| Compound | System | Theory | Remark | Result |
|---|---|---|---|---|
| monoclinic HfO2 | N interstitial defect (N_i), charge -1, on the O site with 3 Hf at 2.04 to 2.14 Å, atom: O with 1 N at 1.51 Å and 3 Hf at 2.20 to 2.30 Å, 1.5 Å from the defect | r2SCAN ΔSCF | such values missed their lab check | core-level O 1s binding-energy shift (relative to the same site in the perfect crystal) 1.16 eV; core-level O 1s binding-energy shift (relative to the mean over O's sites in the perfect crystal) 0.92 eV; initial-state part of the O 1s shift (relative to the same site in the perfect crystal) 1.39 eV; final-state (screening) part of the O 1s shift (relative to the same site in the perfect crystal) -0.23 eV |
| Al2O3 film on the GaN(0001) substrate | O atom (bonded to 3 Al at 1.72 to 1.85 Å; 4.4 Å from the defect's centre; 5.1 Å into the amorphous Al2O3 from the interface at the Ga face (0001) of GaN) at an O vacancy (charge +2; 3.6 Å into the amorphous Al2O3 from the interface at the Ga face (0001) of GaN) in a stack | HSE06 ΔSCF | atoms' shifts narrowly missed their lab check; one small model of the interface; the glass has partly ordered; includes a wider rearrangement of the stack | core-level O 1s binding-energy shift (relative to the mean line inside the amorphous Al2O3 without the defect) 0.14 eV |